Simulation summary

With r2SCAN+U, we obtain for RbCrUO6 [P21/c] a largest spin moment within a sphere of 0.80 μB, a mean spin splitting in the top 1 eV of filled states of 0.010 eV, a mean spin splitting in the bottom 1 eV of empty states of 0.008 eV and a best other order less best altermagnet of 0.0 meV per magnetic atom. With r2SCAN, we obtain for trigonal V-W compound V2W7 [No. 164] a unscreened plasma energy of free electrons of 6.39 eV, a least unscreened plasma energy over polarisations of 6.18 eV, a lowest plasmon of 10.75 eV, a plasmonic quality −ε1/ε2 at 633 nm of 0.04, a sunlight absorbed by an opaque piece of 37 % and a daylight through a 10 nm film of 19 %. With r2SCAN+rVV10, we obtain for rhombohedral CuInTe2 (copper indium telluride) [No. 160] a states at the Fermi level of 0.075 per eV per atom. Calculations on rhombohedral Cl3HI4K8 [No. 166] with r2SCAN+rVV10 yield a nearest neighbours (K–H) of 3.09 Å, a nearest neighbours (K–Cl) of 3.16 Å and a nearest neighbours (K–I) of 3.43 Å. Calculations on tetragonal hafnium ruthenium gallium boride (Hf2Ru5GaB2) [No. 127] with r2SCAN yield an interband ε2 (0.5 eV) of 52, an interband ε2 (0.75 eV) of 33, an interband ε2 (1 eV) of 23, an interband ε2 (1.25 eV) of 20, an interband ε2 (1.5 eV) of 16 and an interband ε2 (2 eV) of 15. Calculations on cubic Zn-Ga-Bi compound ZnGaBi [No. 216] with r2SCAN yield a formation energy of 0.14 eV/atom. Calculations on tetragonal Pd-Bi compound Pd2Bi [No. 139] with r2SCAN yield a field gradient Vzz (Pd) of -1.00 ×10²¹ V/m², a field gradient's asymmetry (Pd) of 0.00, a quadrupole coupling size (Pd) of 16.0 MHz, a highest NQR line (Pd) of 4.79 MHz, a field gradient Vzz (Bi) of -28.2 ×10²¹ V/m² and a field gradient's asymmetry (Bi) of 0.00. Calculations on monoclinic S4SbV [No. 12] with r2SCAN+rVV10 yield a magnetic moment of 0.00 μB/atom. With r2SCAN, we obtain for orthorhombic rubidium lithium thorium oxide (RbLiThO3) [No. 63] a volume of 17.4 Å³/atom. Calculations on tetragonal La-Y-Pd compound LaY3Pd12 [No. 123] with r2SCAN yield a unscreened plasma energy of free electrons of 4.29 eV, a least unscreened plasma energy over polarisations of 4.15 eV, a lowest plasmon of 1.01 eV, a width of clear window above plasmon of 0.00 eV, a sunlight absorbed by an opaque piece of 52 % and a daylight through a 10 nm film of 20 %. Calculations on tetragonal magnesium beryllium tin phosphide (MgBeSn2P4) [No. 82] with r2SCAN + SOC yield a valence split off energy of 0.081 eV, a valence spin splitting of 0.00 meV and a conduction spin splitting of 0.00 meV. With HSE06, we obtain for monoclinic manganese chromium oxide (Mn4CrO8) [No. 12] a sizes of the largest moments within atomic spheres (Mn) of 4.18 μB and a sizes of the largest moments within atomic spheres (Cr) of 2.42 μB. Calculations on durangite (AlAsFNaO4) with r2SCAN yield a mean Bader basin volume (Na) of 7.9 Å³, a mean Bader basin volume (Al) of 3.1 Å³, a mean Bader basin volume (As) of 7.3 Å³, a mean Bader basin volume (O) of 14.5 Å³ and a mean Bader basin volume (F) of 11.9 Å³. With r2SCAN, we obtain for monoclinic hafnium titanium nitride (Hf2Ti2N3) [No. 12] an electrons per atom (filled shells, Hf 5d) of 2.5, a band centre from the Fermi level (filled shells, Hf 5d) of -3.83 eV, an electrons per atom (filled shells, Ti 3d) of 2.7, a band centre from the Fermi level (filled shells, Ti 3d) of -2.78 eV, an electrons per atom (filled shells, N 2p) of 4.1 and a band centre from the Fermi level (filled shells, N 2p) of -5.65 eV. With r2SCAN+rVV10, we obtain for monoclinic S2Se2SiSr2 [No. 11] an electron mass (at 8° from c) of 0.32 m_e, an electron mass (at 8° from the normal to the bc plane) of 1.1 m_e and an electron mass (along b) of 1.7 m_e. With r2SCAN+rVV10, we obtain for monoclinic sodium praseodymium erbium selenide (Na2PrErSe4) [No. 10] a hole mass (along a) of 0.76 m_e, a hole mass (along b) of 0.78 m_e and a hole mass (normal to the ab plane) of 1.6 m_e. With r2SCAN+rVV10, we obtain for hexagonal strontium nickel antimonide (SrNiSb) [No. 194] a plasma frequency of 4.02 eV, a rms Fermi velocity of 4.70 ×10⁵ m/s, a resistivity times mean free path of 16.7 ×10⁻¹⁶ Ω m², a lowest plasma frequency of 1.31 eV, a highest plasma frequency of 4.83 eV and a resistivity times mean free path along best axis of 12.0 ×10⁻¹⁶ Ω m². With HSE06, we obtain for orthorhombic C4H3BF2LiNO4 [No. 62] a calculated least direct gap of 5.77 eV and a calculated band gap with spin-orbit coupling of 5.69 eV. Calculations on orthorhombic Cl6Na2Po [No. 58] with r2SCAN+rVV10 yield a calculated least direct gap with spin-orbit coupling of 2.76 eV. Calculations on monoclinic C2H12BI3N2 [No. 11] with r2SCAN+rVV10 yield a mean Bader charge (C) of 0.27 e, a mean Bader charge (H) of 0.06 e, a mean Bader charge (B) of 2.04 e, a mean Bader charge (N) of -1.30 e and a mean Bader charge (I) of -0.24 e. Calculations on trigonal barium yttrium sulfide (BaY2S3) [No. 164] with r2SCAN (remark: metallic, and in good metals electrons carry most of the heat) yield an electronic thermal conductivity by Wiedemann Franz at 300 K of 26 W/(m K), a bulk over shear modulus of 1.72, a longitudinal sound speed of 5.38 km/s, a transverse sound speed of 3.08 km/s, a mean sound speed of 3.42 km/s, a Debye temperature of 352 K and a minimum lattice thermal conductivity of 0.77 W/(m K). Calculations on orthorhombic Sr-Pt-In compound SrPtIn4 [No. 63] with r2SCAN yield a permittivity at 633 nm (ε1) of -14 and a permittivity at 633 nm (ε2) of 22. Calculations on Y3O4Br [Cmcm] with r2SCAN yield a field gradient Vzz (Br) of -8.22 ×10²¹ V/m², a field gradient's asymmetry (Br) of 0.59, a quadrupole coupling size (Br) of 61.3 MHz and a highest NQR line (Br) of 32.4 MHz. With r2SCAN+rVV10, we obtain for tetragonal Br2Cl4Rb2Te [No. 87] a hole mass (in the ab plane) of 2.9 m_e and a hole mass (along c) of 0.72 m_e.